Calculated properties

Calculations on $\mathrm{F_{N}}$–$\mathrm{Sc_{Ga}}$ in hexagonal GaN (in its lowest form at each charge) with hybrid DFT (HSE06) (remark: it may have changed its form; not checked against measurements) yield a change in formation energy at +2% biaxial strain in the (001) plane (charge 0) of -468 meV.